amorphous InGaZnO4 of low density (4.75 g/cm³), Zn atom (bonded to 4 O at 1.92 to 2.02 Å), defect-free, quenched sample 3 by r²SCAN (remark: such values missed their lab check; a learned potential made the glass) -> C_Q(⁶⁷Zn) -20.5 MHz, quadrupolar asymmetry 0.74